* W(110) (clean surface), surface W atom (bonded to 10 W, and to N and C of the adsorbate; 0.1 Å above the adsorbate-free surface's top heavy atom) beside reacted SiH2(NEt2)2 (split into C8H21N2Si (on W) and H (on W)), 0.67 nm⁻² coverage: r²SCAN+rVV10 (remark: other products may be lower) minimum W–W bond length 2.74 angstrom, W-W bond length (max) 3.19 angstrom, distance from surface W to the bonded N atom of the adsorbate 2.21 angstrom, distance from surface W to the bonded C atom of the adsorbate 2.35 angstrom